According to DFT-HSE06, Fe2O3 (C2/m) has a calculated electronic band gap of 2.47 eV. Experiment gives Fe2O3 (α) a band gap of 2.2 eV (n-type). According to DFT-r2SCAN, Ca7LaCo8N8 (I-4m2) has a mass per unit volume of 4.58 g/cm3, an E_compound − E_competing phases of 24 meV/atom, a cohesive energy per atom of 4.67 eV atom⁻¹ and a D(EF) of 0.29 per eV per atom. At the DFT-r2SCAN level, Mg7Mn5V4O16 (P-4m2) shows a magnetic moment of 0.00 μ_B/atom. According to r2SCAN+rVV10, Rb2La6SnGeTe6 (Fm-3m) has a magnetic moment of 0.00 μ_B/atom. According to DFT-r2SCAN, Ti2RuSi (P31m) has an atomic volume of 14.8 Å³/atom. According to a learned potential, on a structure that the potential relaxed and DFT didn't, SrPdBi2 (P21/m) has a MLIP-relaxed volume (no DFT relaxation) of 27.73 Å³/atom, an E_f (MLIP energy and geometry, not DFT-relaxed) of -0.648 eV atom⁻¹ and a ML-potential decomposition energy (negative if stable, structure relaxed by the potential and not by DFT) of 19 meV/atom. At the DFT-r2SCAN level, Cr6B (R-3m) shows a magnetic moment of 0.00 μ_B/atom. At the r2SCAN+rVV10 level, NH4CrCl3 (Cc) shows an E_compound − E_competing phases of -2 meV/atom. According to DFT-HSE06, TlCd5O(OH)6F5 (Pm) has a calculated smallest direct band-gap energy Eg,dir of 2.42 eV and a calculated electronic band gap Eg with SOC included of 2.43 eV. According to r2SCAN+D4, the LiCdBi (331) surface (F-43m) (remark: perhaps lowered by a distortion) has a surface energy σ of 0.47 J/m2. At the r2SCAN+rVV10 level, NaBi2InSe4 (R-3m) shows a magnetic moment of 0.00 μ_B/atom. According to G0W0 with spin-orbit coupling, Tl2ZnSnTe4 (I-42m) has a calculated electronic band gap of 0.92 eV. At the DFT-r2SCAN level, ScRu3Au (Cm) shows a magnetic moment of 0.00 μ_B/atom. According to DFT-r2SCAN, CaAg2HfO4 (C2/m) has a mass per unit volume of 6.74 g/cm3, an E_compound − E_competing phases of 33 meV/atom and a cohesive energy per atom of 5.50 eV atom⁻¹. According to r2SCAN+rVV10, ScPtGe2As5 (C2/m) has a mass per unit volume of 6.58 g/cm3, an E_compound − E_competing phases of 72 meV/atom, a cohesive energy per atom of 4.26 eV atom⁻¹ and a D(EF) of 0.10 per eV per atom. According to DFT-r2SCAN, the Y3BO3N2 (11-20) surface (P-6m2) has an ionization potential of 3.66 eV. At the r2SCAN+rVV10 level, AuGaTiS4 (P21/c) shows an atomic volume of 22.0 Å³/atom. At the DFT-r2SCAN level, Al2MoO5 (Pnnm) shows a formation energy of -2.77 eV atom⁻¹. According to DFT-r2SCAN, Zr2AuIn2 (Pmm2) has a mass per unit volume of 9.02 g/cm3, an E_compound − E_competing phases of 45 meV/atom, a cohesive energy per atom of 4.42 eV atom⁻¹ and a D(EF) of 0.35 per eV per atom. According to r2SCAN+U+rVV10, Mg4Co8Si16O39ClF9 (P1) has a shear elastic modulus of 24 GPa and an elastic modulus of 59 GPa. According to r2SCAN+rVV10, LaY2P3 (Immm) has a magnetic moment of 0.00 μ_B/atom. At the DFT-r2SCAN level, TiMn2Pd2 (Immm) shows a maximum local moment m_max of 3.91 μ_B, a magnetisation μ0M of 0.00 T, an abs((N_↑ − N_↓)/(N_↑ + N_↓)) at EF of 0.00 % and an E(lowest non-FM order) − E(FM) of -243 meV per magnetic atom. According to DFT-r2SCAN, Ba3HfO5 (Immm) has an atomic volume of 17.9 Å³/atom. According to r2SCAN+U, BaTi2O4 (Pmmn) has a magnetic moment of 0.00 μ_B/atom.